Calculations on a (100)-oriented surface of tin silicide (Sn2Si5) (C2/m) (slab thickness 16.4 Å, H-passivated) with HISS yield an electron affinity of 3.79 eV. With HSE06+D3, we obtain for a sheet of Hf2SnSe6 (P-31m) (2 layers) an electron affinity of 5.55 eV. Calculations on a 2D form of zirconium tin selenide (Zr4SnSe10) (C2/m) (2 ML) with optB88-vdW yield an electron affinity of 5.65 eV. Calculations on a (100)-oriented surface of calcium hafnium oxide (Ca2HfO4) (Pbam) (11.4 Å slab) with r²SCAN+SOC yield an electron affinity of 2.92 eV. With HISS, we obtain for a 2D form of 14H-PbI2 (P3m1) (3 ML) an electron affinity of 3.72 eV. Calculations on AlIn2NAs2(100) surface (I-4m2) (4.0 Å slab) with r²SCAN+D3(BJ) yield an electron affinity of 4.15 eV. Calculations on In2B2As3Sb(010) surface (Cm) (9.3 Å slab) with optB88-vdW yield an electron affinity of 4.38 eV. With DFT (PBEsol), we obtain for a (100)-oriented surface of gallium aluminum arsenide (Ga3Al2As5) (I-4m2) (6.0 Å slab) an electron affinity of 4.99 eV. Calculations on Na2FrAsS4(100) surface (I-42m) (3.6 Å slab) with SCAN+rVV10 yield an electron affinity of 3.08 eV. Calculations on the (010) surface of Zn3Se2Te (Cc) (18.4 Å film) with DFT (PBEsol) yield an electron affinity of 3.96 eV. Calculations on a 2D form of PtZrSSe3 (Cm) (1 layer thick) with sX-LDA (remark: doubtful) yield an electron affinity of 5.08 eV. With hybrid DFT (HSE06), we obtain for Sr3BaSb2O(100) surface (I4mm) (9.9 Å slab) an electron affinity of 1.97 eV. With mBEEF, we obtain for a (010)-oriented surface of cadmium mercury zinc telluride (CdHgZn2Te4) (Cm) (11.1 Å slab) an electron affinity of 4.05 eV. Calculations on a sheet of Hf4ZrS10 (C2/m) (1 layer) with rev-vdW-DF2 yield an electron affinity of 5.37 eV. With HSE06+D3, we obtain for a 2D form of cadmium iodide (CdI2) (P-3m1) (2 ML) an electron affinity of 3.62 eV. With DFT (r2SCAN), we obtain for the (11-20) surface of Cs2SiH6 (P-3m1) (11.5 Å film) an electron affinity of 1.45 eV. With DFT (PBEsol), we obtain for CdCaBaPAs(100) surface (Cmc2_1) (8.7 Å slab) an electron affinity of 2.95 eV. With rev-vdW-DF2, we obtain for GaCuOS(001) surface (P2_1/c) (14.7 Å slab) an electron affinity of 4.48 eV. Calculations on a 2D form of zirconium tin platinum selenide (ZrSn2PtSe8) (C2) (2 ML) with DFT (LDA) yield an electron affinity of 5.28 eV. Calculations on a (001)-oriented surface of barium titanium oxide (BaTiO3) (C2/c) (5.9 Å slab) with r²SCAN+D3(BJ)-ATM yield an electron affinity of 1.44 eV. Measurements on BaTiO3 (phase not stated) find an electron affinity of 3.82 eV (conduction band minimum relative to vacuum). Calculations on a (010)-oriented surface of sodium holmium chloride (Na3HoCl6) (P2_1/c) (7.2 Å slab) with HLE17 yield an electron affinity of 7.74 eV. With DFT (r2SCAN), we obtain for the (100) surface of CsTiSeS2 (P-1) (10.8 Å film) an electron affinity of 3.95 eV. With HSE12, we obtain for a (11-20)-oriented surface of rubidium lithium tin chloride (RbLiSnCl6) (P312) (9.7 Å slab) an electron affinity of 4.62 eV. Calculations on a (100)-oriented surface of rubidium manganese mercury chloride (Rb2MnHgCl6) (Fm-3m) (10.8 Å slab) with DFT (r2SCAN) (remark: not the ground state) yield an electron affinity of 4.92 eV. With DFT (PBEsol), we obtain for double perovskite AuAgCs2Cl6(100) surface (I4/mmm) (10.8 Å slab) an electron affinity of 5.23 eV. With sX-LDA, we obtain for a (11-20)-oriented surface of magnesium mercury iodide (MgHgI2) (R-3m) (10.2 Å slab) an electron affinity of 3.39 eV. With HSE12, we obtain for Zn3Mg3S5Se(010) surface (Cm) (5.9 Å slab) an electron affinity of 2.79 eV. Calculations on a 2D form of scandium selenide (Sc2Se3) (P-3m1) (1 layer thick) with DFT (LDA) yield an electron affinity of 5.04 eV. Calculations on θ-Al2O3(100) surface (22.9 Å slab) with DFT (PBEsol) yield an electron affinity of 2.50 eV. In the lab, Al2O3 (phase not stated) shows an electron affinity of 1 eV. With hybrid DFT (HSE06), we obtain for the (11-20) surface of Hg3ZnSe2Te2 (R3m) (6.6 Å film) an electron affinity of 4.02 eV. Calculations on a (100)-oriented surface of rubidium chloride (RbCl2) (I4/mmm) (11.2 Å slab) with DFT (r2SCAN) yield an electron affinity of 3.96 eV. Calculations on GaBaGeH(11-20) surface (P3m1) (8.6 Å slab) with DFT (LDA) yield an electron affinity of 3.04 eV.